How well do first-principles methods describe CaF2-type PtAl2?

### Melting point
| source | value | notes |
|---|---|---|
| r²SCAN | 1809 K | calculated |
| lab | 1406 °C, or 1679 K | incongruent |
| lab | 1414 °C, or 1687 K | CaF2 type, differential thermal analysis |